| Compound | System | Method | Remark | C_Q(¹⁷O) [MHz] | Electric-field-gradient (EFG) asymmetry η |
|---|---|---|---|---|---|
| am-InGaZnO$_{4}$ | O atom (bonded to 1 In, 1 Ga and 2 Zn; 3.62 Å from the defect) at interstitial H (charge -1; as H on metal; nearest metals In at 1.9 Å, In at 1.9 Å, Ga at 2.8 Å, Ga at 2.8 Å and Zn at 3.2 Å) | r2SCAN meta-GGA | such values missed their lab check; a learned potential made the glass; usually not the lowest form at this charge; includes a lasting rearrangement of the glass; the sign means little, as η is near 1 | -1.71 | 0.96 |